First-principles data

## BaSr3Co4O12 [P1]
r2SCAN+U results
ΔE<sub>hull</sub>: 8 meV/atom
theoretical density: 5.49 g/cm³

## TlCuZrSe<sub>3</sub> [Cmcm]
GW (G0W0 from r2SCAN) results
spectral weight of the quasiparticle peak at the VBM: 0.72
quasiparticle weight at the conduction band minimum: 0.74